{"formula": "B3NaO5", "sg": "P21/c, no. 14", "xc": "r2SCANh", "calculated band gap [eV]": 6.87}
{"formula": "B20 OsSi", "case": "geometry optimized with r2SCAN", "experimental value": "band gap 0.34 eV (cubic FeSi type, 300 K)", "xc": "G₀W₀@PBE", "calculated band gap [eV]": 0.68}
{"formula": "alpha-CoI2", "sg": "P-3m1", "case": "on the r2SCAN+U+rVV10 structure", "xc": "r2SCAN0", "calculated band gap [eV]": 4.00}
{"formula": "Cu6La4MnS10", "sg": "P-1, no. 2", "case": "geometry optimized with r2SCAN", "xc": "LAK", "calculated band gap [eV]": 1.86}